DFT results

Pd3PtNi6 in Pm, Pm order with 18% unlike pairs by GGA-PBEsol => net magnetic moment 0.54 μB/atom
Ta7Mo in P4/mmm, +1% biaxial strain in the (001) plane by GGA-PBEsol => density of states within about 0.2 eV of the Fermi level 1.231 states/eV per atom, mean in-plane stress, positive in tension 2.591 GPa